Compound & System & Method & Remark & Zero-point correction to the energy of the molecule beside the bond before it reacts (relative to the free gas and the empty glass) [eV] \\
\hline
GeS$_{2}$ with an amorphous structure & reaction Ge-S + HBr → Ge-Br + H-S of one molecule with one Ge-S bond, representative scissile bond of 2.21 Å, attacked Ge center 4-fold coordinated by S, departing S 2-fold by Ge with a bond angle of 98° & r2SCAN+rVV10 & a learned potential made the glass & 0.04 \\